Simulation summary

Ti<sub>2</sub>CoIrAs<sub>2</sub> (P-4m2) was studied in MS1, where its mixing energy relative to TiIrAs and TiCoAs in the F-43m structure equals 23.74 meV per atom. Within DFT (r2SCAN), Sc3MnRu2 (P4/mmm) is found to have a calculated E<sub>g</sub> of 0.00 eV. Within DFT (PBEsol), the (110) surface of NpSe (Fm-3m) (6.0 Å film) is found to have a magnetic moment of 2.23 μ_B/atom. A neutral antimony vacancy defect (VSb) (4-fold site) in Ba<sub>2</sub>ScPd<sub>4</sub>Sb<sub>3</sub> (P-4m2) (30-atom cell, from the pure elements) was studied in optB88-vdW (remark: doubtful: it includes the strain energy of another functional's geometry), where its defect formation enthalpy ΔH<sub>f</sub> equals 3.38 eV. Ti<sub>2</sub>Co<sub>2</sub>Al(100) (P4/mbm) (13.5 Å film) was studied in DFT (PBEsol), where its D(E) averaged from about 0.2 eV below to about 0.2 eV above E<sub>F</sub> equals 0.680 states/eV per atom. Within DFT (r2SCAN), a neutral Pd vacancy in Pd2Ge (I4/mmm) (24-atom cell, Pd-rich) is found to have a defect formation enthalpy ΔH<sub>f</sub> of 1.50 eV. Hf substituting for Nb in Nb2IrRh (P4/mmm) (1 in 16) was studied in DFT (r2SCAN), where its a-axis length equals 4.059 angstrom, its lattice parameter c equals 3.842 angstrom, its average distance from the impurity site to the 12 nearest atoms equals 2.859 angstrom and its per-atom volume change ΔV/V<sub>0</sub> equals 0.586 %. The (100) surface of Pd3Au (I4/mmm) (5.9 Å film) was studied in r²SCAN+SOC (remark: doubtful: it includes the strain energy of another functional's geometry), where its γ<sub>surf</sub> equals 1.66 J m⁻². The (001) face of monoclinic Na₃HoCl₆ (P2₁/c) (film 5.0 angstroms in thickness) was studied in DFT (PBEsol), where its largest atomic spin magnetic moment equals 3.830 Bohr magnetons. Within DFT (r2SCAN), a neutral Co-on-Al antisite in TiCoNi2Al4 (P4/mmm) (32-atom cell) is found to have a D(E) averaged from about 0.4 eV below to about 0.4 eV above E<sub>F</sub> of 0.558 states/eV per atom. Within hybrid DFT (HSE06), Ti<sub>2</sub>Sn (Cmcm) is found to have a calculated E<sub>g</sub> of 0.00 eV. Ti<sub>8</sub>Mn<sub>2</sub>Co<sub>5</sub>Rh (I4/mmm) was studied in DFT (r2SCAN) (remark: doubtful: it includes the strain energy of another functional's geometry), where its heat of formation equals -0.40 eV/atom.